First-principles data

TaNb4Sb2Te2 (space group Cm) was studied in PBEsol, quasi-harmonic to first order, where its mean linear CTE (300–1000 K, PBEsol) equals 8.6 ppm/K, its direction-averaged linear CTE at 300 K from PBEsol equals 8.2 ppm/K, its thermodynamic Gruneisen parameter γth from PBEsol at T = 300 K equals 1.34 and its (∂P/∂T)_V at 300 K from PBEsol equals 2.54 MPa/K.
Within PBEsol, quasi-harmonic to first order, Lu5Re2C7 (space group Cmmm) is found to have a mean linear CTE (300–1000 K, PBEsol) of 7.0 ppm/K, a direction-averaged linear CTE at 300 K from PBEsol of 6.1 ppm/K, a thermodynamic Gruneisen parameter γth from PBEsol at T = 300 K of 1.32 and a (∂P/∂T)_V at 300 K from PBEsol of 3.21 MPa/K.